{"formula": "monoclinic HfO2", "sg": "No. 14", "case": "La–Sc complex (LaHf–ScHf), charge -1, spin 1/2, about C1 symmetry, nucleus: O with 1 Sc at 2.04 Å, 1 Hf at 2.07 Å, 1 O at 2.11 Å and 1 La at 2.35 Å, with the most spin", "xc": "r2SCAN on HSE06 geometries", "remark": "this charge is never the stable one", "¹⁷O NQCC [MHz]": -7.61, "net spin within the atom's Voronoi cell [electrons]": 0.468}
{"formula": "beta-Ga2O3", "case": "Ca–Zr complex (CaGa–ZrGa), charge +1, spin 1/2, on the Ga site with 6 O at a mean 2.00 Å and the Ga site with 6 O at a mean 2.00 Å, about C1 symmetry, nucleus: O with 3 Ga at 1.84 to 1.97 Å, 2.77 Å from the atom with the most spin", "xc": "r2SCAN on HSE06 geometries", "¹⁷O NQCC [MHz]": 3.37, "net spin within the atom's Voronoi cell [electrons]": 0.105}
{"formula": "InGaZnO4", "sg": "P2/m", "case": "N on O's site next to N on O's site, Ga and Zn ordered in rows, charge +1, spin 1/2, on the O site with 2 Ga and 2 Zn at a mean 1.99 Å and the O site with 2 Ga and 2 Zn at a mean 1.99 Å, about C2h symmetry, nucleus: O with 2 Ga at 1.88 to 2.16 Å and 2 Zn at 1.97 to 1.99 Å, 3.32 Å from the atom with the most spin, mean of 4 alike", "xc": "DD-PBE0 on HSE06 geometries", "remark": "the sign means little, as η is near 1", "¹⁷O NQCC [MHz]": 2.56}
{"formula": "alpha-Al2O3", "case": "Ta interstitial (Ta_{i}), charge +1, spin 1, about S6 symmetry, nucleus: O with 4 Al at 1.84 to 1.98 Å, 4.29 Å from the atom with the most spin, mean of 6 alike", "xc": "PBEsol on HSE06 geometries", "remark": "the sign means little, as η is near 1", "¹⁷O NQCC [MHz]": 2.07}
{"formula": "HfZrO4", "sg": "No. 7", "case": "Mg–vacancy complex (MgHf–VO), polar orthorhombic phase, Hf and Zr in alternate (001) planes, charge +1, spin 1/2, on the O site with 2 Hf and 1 Zr at a mean 2.11 Å, about C1 symmetry, nucleus: O with 1 Mg at 2.06 Å, 2 Zr at 2.10 to 2.23 Å and 1 Hf at 2.21 Å, 2.84 Å from the atom with the most spin", "xc": "r2SCAN on HSE06 geometries", "remark": "this charge is never the stable one", "¹⁷O NQCC [MHz]": 1.12, "net spin within the atom's Voronoi cell [electrons]": 0.027}
{"formula": "cubic diamond (C)", "case": "O–O complex (OC–OC), charge -1, spin 1/2, about Cs symmetry, nucleus: O with 2 C at 1.37 Å, part of the defect, 2.61 Å from the atom with the most spin", "xc": "r2SCAN on HSE06 geometries", "¹⁷O NQCC [MHz]": -13.4, "net spin within the atom's Voronoi cell [electrons]": 0.025}
{"formula": "α-quartz SiO2", "sg": "P3221", "case": "P on Si's site next to Sn on Si's site, charge 0, spin 1/2, about C1 symmetry, nucleus: O with 1 Si at 1.59 Å and 1 Sn at 1.97 Å, 1.97 Å from the atom with the most spin", "xc": "r2SCAN on HSE06 geometries", "¹⁷O NQCC [MHz]": -5.13, "net spin within the atom's Voronoi cell [electrons]": 0.029}
{"formula": "monoclinic ZrO2", "sg": "No. 14", "case": "Sr–Ta complex (SrZr–TaZr), charge -2, spin 1/2, about C1 symmetry, nucleus: O with 1 Ta at 2.04 Å and 2 Zr at 2.09 to 2.15 Å, 2.04 Å from the atom with the most spin", "xc": "r2SCAN on HSE06 geometries", "¹⁷O NQCC [MHz]": -1.61, "net spin within the atom's Voronoi cell [electrons]": 0.031}
{"formula": "hafnon (HfSiO4)", "case": "Ti–H complex (Ti_{Hf}–H_{i}), charge 0, spin 1/2, about C1 symmetry, nucleus: O with 1 Si at 1.62 Å, 1 Hf at 2.11 Å and 1 Ti at 2.17 Å, 2.17 Å from the atom with the most spin", "xc": "r2SCAN on HSE06 geometries", "remark": "the sign means little, as η is near 1", "¹⁷O NQCC [MHz]": -2.74}
{"formula": "hexagonal La2O3", "case": "N–vacancy complex (NO–VLa), charge -3, spin 1/2, on the O site with 6 La at a mean 2.73 Å, about C1 symmetry, nucleus: O with 3 La at 2.28 to 2.31 Å, 3.44 Å from the atom with the most spin, mean of 2 alike", "xc": "DD-PBE0 on HSE06 geometries", "remark": "the sign means little, as η is near 1", "¹⁷O NQCC [MHz]": 0.98}
{"formula": "tetragonal SrTiO3", "case": "Co dopant on a Ti site (CoTi), charge 0, spin 1/2, about C1 symmetry, nucleus: O with 1 Ti at 1.92 Å, 1 Co at 1.94 Å and 4 Sr at 2.67 to 2.78 Å, 1.94 Å from the atom with the most spin", "xc": "r2SCAN on HSE06 geometries", "remark": "some of the distortion may be the host's own", "¹⁷O NQCC [MHz]": -4.68, "net spin within the atom's Voronoi cell [electrons]": 0.019}
{"formula": "bixbyite In2O3", "sg": "No. 206", "case": "Mg–Zr complex (MgIn–ZrIn), charge +1, spin 1/2, on the In site with 6 O at a mean 2.18 Å and the In site with 6 O at a mean 2.19 Å, about C1 symmetry, nucleus: O with 4 In at 2.13 to 2.32 Å, 2.66 Å from the atom with the most spin", "xc": "r2SCAN on HSE06 geometries", "¹⁷O NQCC [MHz]": -2.06, "net spin within the atom's Voronoi cell [electrons]": 0.154}
{"formula": "rutile TiO2", "sg": "P42/mnm", "case": "Mg on Ti's site next to a vacancy of O, charge +1, spin 1/2, about C1 symmetry, nucleus: O with 3 Ti at 1.92 to 2.10 Å, 2.59 Å from the atom with the most spin", "xc": "PBEsol on HSE06 geometries", "remark": "this charge is never the stable one; the sign means little, as η is near 1", "¹⁷O NQCC [MHz]": -1.28}
{"formula": "periclase (MgO)", "case": "Sc–Ti complex (ScMg–TiMg), charge 0, spin 3/2, about C2v symmetry, nucleus: O with 4 Mg at 2.01 to 2.14 Å, 1 Sc at 2.12 Å and 1 Ti at 2.17 Å, 2.17 Å from the atom with the most spin, mean of 2 alike", "xc": "r2SCAN on HSE06 geometries", "¹⁷O NQCC [MHz]": 0.59, "net spin within the atom's Voronoi cell [electrons]": 0.088}
{"formula": "rutile GeO2", "case": "Y dopant on a Ge site (YGe), charge 0, spin 1/2, about Cs symmetry, nucleus: O with 3 Ge at 1.88 to 1.93 Å, 2.58 Å from the atom with the most spin, mean of 2 alike", "xc": "r2SCAN on HSE06 geometries", "¹⁷O NQCC [MHz]": 7.00, "net spin within the atom's Voronoi cell [electrons]": 0.051}
{"formula": "4H-SiC", "case": "Si–O complex (Si_{C}–O_{i}), 4H polytype, charge -1, spin 1/2, on the hexagonal site of C, about Cs symmetry, nucleus: O with 4 Si at 1.82 to 1.90 Å, part of the defect, 1.82 Å from the atom with the most spin", "xc": "r2SCAN on HSE06 geometries", "remark": "this charge is never the stable one", "¹⁷O NQCC [MHz]": -5.02, "net spin within the atom's Voronoi cell [electrons]": 0.141}